crystal & symmetry & functional & remark & formation energy from the elements [eV atom⁻¹] \\
\hline
Fe₂CoPdNi₄ & Pmmm, #47 & DFT (LDA) & doubtful: it includes the strain energy of another functional's geometry & 0.00 \\